| Compound | System | Functional | Remark | Enthalpy of mixing from the two-dimensional end members MoS₂ and MoSe₂ of the same structure type [meV/atom] |
|---|---|---|---|---|
| ordered MoSe₀.₅S₁.₅ | freestanding sheet | LDA | doubtful: the cell and its end members may not have kept one structure | 1.046 |
| MoSeS (molybdenum sulfide selenide) | freestanding sheet | Stillinger-Weber (force field) | doubtful: the cell and its end members may not have kept one structure | 13.54 |